Computed values

monoclinic Li$_{2}$ZnSnSe$_{4}$ (Pc), $\mathrm{Pb_{Li}}$ (site 1 of 2), substitution level 1/8 by hybrid DFT (HSE06) => lattice parameter along the a axis 6.757 Å, lattice constant b 7.192 Å, c 10.90 Å, ⟨d$_{NN}$⟩ (dopant site, 4-fold coordination) 2.939 Å, ΔV/V (per-atom volumes) 4.347 %
tetragonal Mg$_{3}$HfPd$_{4}$ (P4/mmm) by DFT (r2SCAN) => lattice parameter along the a axis 3.263 Å, c 12.40 Å
2H-CuAlO$_{2}$, $\mathrm{Co_{Al}}$, substitution level 1/8 by hybrid DFT (HSE06) => lattice parameter along the a axis 2.852 Å, c 11.28 Å, ⟨d$_{NN}$⟩ (dopant site, 6-fold coordination) 1.916 Å, ΔV/V (per-atom volumes) -0.228 %
triclinic MgPb$_{5}$S$_{2}$Se$_{4}$ (P$\bar{1}$) by DFT (PBEsol) => lattice parameter along the a axis 4.196 Å, lattice constant b 8.427 Å, c 9.451 Å
Mg2Ni3B (R-3m), Au substituting for Ni, 1 in 12 by DFT (r2SCAN) => lattice parameter along the a axis 4.881 Å, c 10.33 Å, ⟨d$_{NN}$⟩ (dopant site, 12-fold coordination) 2.615 Å, ΔV/V (per-atom volumes) 3.330 %
tetragonal FrMnSb (P4/nmm) by DFT (r2SCAN) => lattice parameter along the a axis 4.777 Å, c 9.439 Å
rhombohedral BaPt$_{2}$In (R$\bar{3}$m) by DFT (r2SCAN) => lattice parameter along the a axis 4.663 Å, c 16.54 Å, mass density 10.28 g/cm³, average nearest-neighbor distance ⟨d$_{NN}$⟩ 2.852 Å, minimum nearest-neighbour distance 2.731 Å
β-Bi$_{2}$Ti$_{4}$O$_{11}$ by DFT (PBEsol) => lattice parameter along the a axis 14.68 Å, lattice constant b 3.766 Å, c 10.14 Å